Calculated properties

formula & functional & remark & result \\
\hline
amorphous Se-Si-Sn (36 at.% Si and 12 at.% Sn, balance Se) & r2SCAN+rVV10 & a learned potential made the glass & gravimetric density 3.941 g cm⁻³; E 28.1 GPa; mean coordination 2.92; mean bond length ⟨d⟩ 2.427 Å; formation energy per atom (E_form) -0.284 eV atom⁻¹ \\
amorphous W67Mo21Zr12 & DFT-r2SCAN & a learned potential made the glass & gravimetric density 14.93 g cm⁻³; mean coordination 12.8; mean bond length ⟨d⟩ 2.929 Å; formation energy per atom (E_form) 0.347 eV atom⁻¹ \\